DFT results

1. C6H12O2 (P-1, no. 2): r²SCAN+rVV10 C 2p orbital occupancy per atom 2.9, centre of gravity of the occupied C 2p states with respect to the top of the valence band -3.69 eV, H 1s orbital occupancy per atom 0.7, centre of gravity of the occupied H 1s states with respect to the top of the valence band -3.91 eV, O 2p orbital occupancy per atom 4.5, centre of gravity of the occupied O 2p states with respect to the top of the valence band -2.95 eV